Simulation summary

## Ta9VO25 (I-4), N on O's site, site 8g at 0.06 0.43 0.49
r²SCAN with HSE06 band edges results
remark: further charges may be stable
transition level above valence band (+3/-1): 1.89 eV
transition level below conduction band (+3/-1): 2.16 eV

## MgZnS2(100) (Pmc2_1, orthorhombic), ZnS-terminated, with MgS beneath, from the bulk band edges
DFT (r2SCAN) results
electron affinity: 3.64 eV

## Y4In2O(10-1) (P2_1/m, monoclinic), In-terminated, with 3 Y beneath
DFT (r2SCAN) results
work function: 3.69 eV

## ZnTi(BO3)2 (P21/c), interstitial H
r²SCAN with HSE06 band edges results
remark: further charges may be stable
zero phonon line (hole capture at charge 0): 3.27 eV
relaxation energy (hole capture at charge 0): 0.85 eV
mean phonon energy (hole capture at charge 0): 100 meV
lower bound on the Huang Rhys factor (hole capture at charge 0): 8.5
classical barrier to nonradiative capture (hole capture at charge 0): 1.72 eV
emission peak if radiative (hole capture at charge 0): 2.42 eV

## NpBr4 (C2/m)
r²SCAN+rVV10 results
exfoliation energy: 10.6 meV/Å²
exfoliation energy: 52 meV/atom
layer ionisation energy: 7.13 eV
layer electron affinity: 6.06 eV

## LiCa3OsO6(10-11) (R-3c, rhombohedral), terminated by half a plane of LiCa, with O beneath, from the bulk band edges
hybrid DFT (HSE06) results
ionization potential: 4.85 eV

## Cu2Cd0.5Zn0.5GeS4 (Pmn2_1, orthorhombic), configurationally random alloy
DFT (r2SCAN) results
mixing energy: 2.4 meV/atom
interaction parameter: 0.077 eV per shared site
density: 4.52 g/cm³
volume above Vegard's law: 0.0 %

## Aurivillius-phase Bi2W2O9 (Pbcn, orthorhombic), W_Bi
hybrid DFT (HSE06) results
transition level above valence band (+3/+2): 2.60 eV
transition level below conduction band (+3/+2): 0.97 eV

## Ba2GeSe2S2(001) (P2_1/m, monoclinic), Ba-terminated, with S beneath, from the bulk band edges
r²SCAN+rVV10 results
electron affinity: 2.27 eV

## YCu7O12 (Im-3), (100) surface, ending in half a plane of Cu over 2 O
DFT (r2SCAN) results
filled surface states above valence top: 0.20 eV
empty surface states below conduction bottom: 0.13 eV
tensile surface stress averaged over directions: 0.1 N/m

## L-Mg2NF(101), F-terminated, with Mg beneath, from the bulk band edges
hybrid DFT (HSE06) results
ionization potential: 4.26 eV

## Mg0.938Zn0.062O (Fm-3m), random alloy
hybrid DFT (HSE06) results
calculated band gap: 6.07 eV